tetragonal Ag2ZnSiTe4 (I-4) by r²SCAN+rVV10 => volume 29.3 Å³ per atom
Cs2Ca2TeO6 (R-3), (0001) surface by r2SCAN meta-GGA => ionization energy 2.53 eV